Formula	Symmetry	Method	Result
C14H8Br2N2O2Re	#2	r2SCAN+rVV10	average Bader charge of N -1.34 e; average Bader charge of H 0.10 e; average Bader charge of Re 1.53 e; average Bader charge of C 0.27 e; average Bader charge of O -1.21 e; average Bader charge of Br -0.50 e
Bi2Cu2LaO4S2	#139	r2SCAN+rVV10	average Bader charge of La 2.18 e; average Bader charge of Bi 1.85 e; average Bader charge of Cu 0.57 e; average Bader charge of O -1.30 e; average Bader charge of S -0.91 e
AcAlS4Sr	#11	r2SCAN+rVV10	average Bader charge of Sr 1.59 e; average Bader charge of Al 2.35 e; average Bader charge of Ac 2.08 e; average Bader charge of S -1.50 e
AuY2Zn7	#115	DFT (r2SCAN)	average Bader charge of Y 1.73 e; average Bader charge of Au -1.12 e; average Bader charge of Zn -0.33 e
AgCl4KRb2	#63	r2SCAN+rVV10	average Bader charge of Rb 0.84 e; average Bader charge of K 0.88 e; average Bader charge of Ag 0.53 e; average Bader charge of Cl -0.77 e
FeGa3Y	#221	DFT (r2SCAN)	average Bader charge of Y 1.55 e; average Bader charge of Fe -0.17 e; average Bader charge of Ga -0.46 e
CoTiNbO6	P42nm	r2SCAN+U	average Bader charge of Co 1.59 e; average Bader charge of Ti 2.41 e; average Bader charge of Nb 2.91 e; average Bader charge of O -1.15 e
La5Sb3	P63/mcm	r2SCAN+rVV10	average Bader charge of La 1.10 e; average Bader charge of Sb -1.76 e
AgZn15	#187	DFT (r2SCAN)	average Bader charge of Ag -0.38 e; average Bader charge of Zn 0.03 e
CaCu2(P2O7)2	P-1	DFT (r2SCAN)	average Bader charge of Ca 1.70 e; average Bader charge of Cu 1.42 e; average Bader charge of P 3.87 e; average Bader charge of O -1.43 e
Hf2Pd2Sc	#127	DFT (r2SCAN)	average Bader charge of Sc 1.25 e; average Bader charge of Hf 1.33 e; average Bader charge of Pd -1.95 e
Cl5NaPbRb2	#36	r2SCAN+rVV10	average Bader charge of Rb 0.86 e; average Bader charge of Na 0.87 e; average Bader charge of Pb 1.32 e; average Bader charge of Cl -0.78 e
LiO8W2Yb	#13	DFT (r2SCAN)	average Bader charge of Li 0.92 e; average Bader charge of Yb 2.26 e; average Bader charge of W 3.10 e; average Bader charge of O -1.17 e
InV2Cl6	P-31m	r2SCAN+U+rVV10	average Bader charge of In 1.20 e; average Bader charge of V 1.49 e; average Bader charge of Cl -0.70 e
Dy2Ni2Al	Immm	DFT (r2SCAN)	average Bader charge of Dy 1.35 e; average Bader charge of Ni -1.54 e; average Bader charge of Al 0.38 e
F6Hg3PaSe2	#12	r2SCAN+rVV10	average Bader charge of Hg 0.48 e; average Bader charge of Pa 3.27 e; average Bader charge of Se -0.22 e; average Bader charge of F -0.71 e
Ge4Mo3U2	#14	DFT (r2SCAN)	average Bader charge of U 1.28 e; average Bader charge of Mo 0.29 e; average Bader charge of Ge -0.85 e
YBi2O4I	P4/mmm	DFT (r2SCAN)	average Bader charge of Y 2.29 e; average Bader charge of Bi 1.83 e; average Bader charge of O -1.32 e; average Bader charge of I -0.65 e
In3Pt2Sr2	#12	DFT (r2SCAN)	average Bader charge of Sr 1.35 e; average Bader charge of Pt -1.47 e; average Bader charge of In 0.08 e
C19H15N3O3	#2	r2SCAN+rVV10	average Bader charge of C 0.14 e; average Bader charge of H 0.12 e; average Bader charge of O -0.74 e; average Bader charge of N -0.78 e
Co2FeGe	#123	DFT (r2SCAN)	average Bader charge of Co -0.17 e; average Bader charge of Fe 0.38 e; average Bader charge of Ge -0.03 e
BaSrSi2	Amm2	DFT (r2SCAN)	average Bader charge of Ba 1.09 e; average Bader charge of Sr 1.30 e; average Bader charge of Si -1.20 e
AlGaSrZn2	#44	DFT (r2SCAN)	average Bader charge of Sr 1.35 e; average Bader charge of Zn -0.52 e; average Bader charge of Ga -1.14 e; average Bader charge of Al 0.84 e
CaRh5Sb2	#71	DFT (r2SCAN)	average Bader charge of Ca 1.43 e; average Bader charge of Rh -0.45 e; average Bader charge of Sb 0.40 e